{"compound": "vanadium disilicide (VSi₂)", "space_group": "I4/mmm", "method": "MACE-MPA-0 (machine-learned potential)", "relative energy E_rel (reference: P6422 structure) [meV atom⁻¹]": 58.75}